First-principles data

| Formula | Symmetry | Theory | Remark | Heat of formation [eV atom⁻¹] |
|---|---|---|---|---|
| GeSSe | No. 156 | rVV10 | - | -0.2 |
| NaScCu2Cl6 | No. 148 | r²SCAN | - | -1.6 |
| Cu2ZnSiSeSTe2 | No. 8 | PBEsol | - | -0.3 |
| Sc4Sb3Se | No. 25 | r2SCAN-L | - | -1.2 |
| LaLu2NO2 | No. 164 | BEEF-vdW | - | -2.5 |
| AgTlSe2 | No. 166 | LDA | - | -0.2 |
| ordered Zr0.5Ti0.5Se1.75S0.25 | No. 8 | r2SCAN+D3(BJ) | - | -1.5 |
| Ca2Sb2O7 | No. 12 | r²SCAN | - | -2.2 |
| VTiCN | No. 109 | optB88-vdW | doubtful: it includes the strain energy of another functional's geometry | -1.2 |
| Au2Cu3AgIn2 | No. 21 | PBEsol | - | -0.1 |
| Na2LaScSeS3 | No. 6 | AM05 | - | -1.8 |
| KFe2IO6 | No. 146 | r²SCAN | - | -1.2 |